Computed values

| compound | symmetry | case | measured | theory | remark | result |
|---|---|---|---|---|---|---|
| Mg<sub>2</sub>PtAg | P4/mmm, tetragonal | - | - | HSE | - | average Fermi velocity 10.05 10⁵ m/s |
| Zr4GeC2S | P-6m2 | - | - | r²SCAN | doubtful: two programs disagree under PBEsol | cell length c 12.95 Å |
| K<sub>2</sub>PbGeBr<sub>6</sub> | R3, rhombohedral | under 6 GPa | - | HSE06+BSE | - | n(589 nm) with excitonic effects 2.702 |
| La2PdZnAs2O2 | P-4m2 | -0.8% uniaxial strain along [100] | - | GGA-PBEsol | - | lowest q = 0 optical phonon frequency ν<sub>opt</sub> (minus sign if imaginary) 63.28 cm⁻¹ |
| NaAgSe | Cmme, orthorhombic | - | - | rev-vdW-DF2 | - | theoretical minimum direct band gap 2.294 eV |
| Ti3S5Se | Cm | - | - | r2SCAN+rVV10 | - | volumetric mass density 3.569 g/cm³; mean nearest-neighbour (NN) spacing 2.419 Å; a-axis length 13.07 Å; b lattice parameter 3.431 Å; cell length c 8.323 Å; interaxial angle β in the conventional cell 107.3 deg |
| MgCdO<sub>2</sub> | R-3m, rhombohedral | +1% isotropic strain within the (0001) plane | - | HSE | - | theoretical E<sub>gap</sub> 2.8 eV |
| NbVFe | Imma | on the lattice of NbMnFe | - | optB88-vdW | - | density of states N(E) averaged over approximately E<sub>F</sub> ± 0.2 eV 1.278 states/eV per atom |
| Kr | Pm-3n, cubic | under 3 GPa | - | HSE06+D3 | - | lowest q = 0 optical phonon frequency ν<sub>opt</sub> (minus sign if imaginary) 32.02 cm⁻¹ |
| VAu | P4/nmm | at 4 GPa | - | MACE-MPA-0 (machine-learned potential) | - | lowest q = 0 optical phonon frequency ν<sub>opt</sub> (minus sign if imaginary) 87.07 cm⁻¹ |
| SrSnSe2 | P4/mmm | - | - | PBE0 | doubtful: it includes the strain energy of another functional's geometry | mixing energy relative to SnSe and SrSe in the Fm-3m structure 92.59 meV per atom |
| HfSc<sub>3</sub>In<sub>4</sub> | I4/mmm, tetragonal | - | - | SevenNet-l3i5 (machine-learned potential) | - | shear modulus (VRH average) 27.68 GPa; VRH Young's modulus 74.08 GPa; elastic stiffness constant C<sub>11</sub> 114.4 GPa; elastic stiffness constant C<sub>12</sub> 47.65 GPa; elastic stiffness constant C<sub>13</sub> 64.11 GPa; elastic stiffness constant C<sub>33</sub> 106.8 GPa |
| Ag<sub>2</sub>In<sub>2</sub>Sb | P-3m1, trigonal | - | - | r²SCAN | - | volumetric mass density 7.734 g/cm³; mean nearest-neighbour (NN) spacing 2.874 Å; a-axis length 4.560 Å; cell length c 6.761 Å; average distance from the Ag site to its 7 nearest neighbors 2.916 Å |
| Rb<sub>2</sub>LaYO<sub>4</sub> | P2/m, monoclinic | - | - | GGA-PBEsol | - | static dielectric constant ε<sub>0</sub> 18 |
| Ti<sub>2</sub>Co<sub>2</sub>Ag | Immm, orthorhombic | - | - | r²SCAN | doubtful | lowest q = 0 optical phonon frequency ν<sub>opt</sub> (minus sign if imaginary) 86.79 cm⁻¹ |
| A15 Nb<sub>3</sub>Pt | - | - | - | DFT-LDA | - | heat of formation -0.4 eV/atom |
| Cu2HgSnS4 | I-42m | -1% uniaxial strain along [110] | - | vdW-DF | - | V/N 24 A^3/atom |
| Cs2CaZn2Se3S | Cm | - | - | rev-vdW-DF2 | doubtful | directional harmonic mean hole mass ⟨1/m<sub>h</sub>*⟩⁻¹ 0.624 m_0 |
| Ni<sub>4</sub>CuAl<sub>3</sub> | P4/mmm, tetragonal | - | - | TM | doubtful: it includes the strain energy of another functional's geometry | heat of formation -0.5 eV/atom |
| Pt2PdGe | Fmmm | on the lattice of Pt2NiGe | - | HSE | - | theoretical E<sub>gap</sub> 0.0 eV |
| IrPtAl<sub>2</sub> | Pmmm, orthorhombic | - | - | MACE-MPA-0 (machine-learned potential) | - | V/N 14 A^3/atom |
| Sr<sub>5</sub>Bi<sub>2</sub>O<sub>2</sub> | P4/mmm, tetragonal | - | - | GGA-PBEsol | - | heat of formation -1.8 eV/atom |
| WV<sub>4</sub>C<sub>5</sub> | P-6m2, hexagonal | - | - | r²SCAN | - | V/N 9 A^3/atom |
| LaRh2B2N | I4/mmm | - | - | PET-OMAD-S (machine-learned potential) | - | K<sub>0</sub> 189 GPa |
| ScInS2 | P63/mmc | - | - | HSE | - | average electron effective mass 0.40 m_0 |
| Nb5Fe | P4/mmm | -0.8% biaxial strain in the (001) plane | - | HISS | - | V/N 17 A^3/atom |
| delta-AuSn | P6<sub>3</sub>/mmc, hexagonal | +2% [1-100] uniaxial strain | unstrained AuSn (B8_1, P63/mmc): band gap = 0 eV (a metal, no gap) | TM | - | theoretical E<sub>gap</sub> 0.0 eV |
| AuAg<sub>4</sub>In | P3m1, trigonal | - | - | OFR2 | - | V/N 18 A^3/atom |
| RbTlIn<sub>2</sub>Se<sub>2</sub> | P-1, triclinic | - | - | GGA-PBEsol | - | average distance between Tl and its 14 nearest neighbours 3.718 Å |
| GaAl2As2P | I-4m2 | - | - | M06 | - | theoretical E<sub>gap</sub> 2.8 eV |
| CsCdZn3As3 | Pmm2 | - | - | r2SCAN+rVV10 | - | V/N 24 A^3/atom |
| MoSi2-type Zr2Pd | I4/mmm | +4.5% shear strain between [110] and [001] | - | EAM (force field) | without LO-TO splitting | highest-frequency Γ mode without LO–TO splitting 187 cm⁻¹ |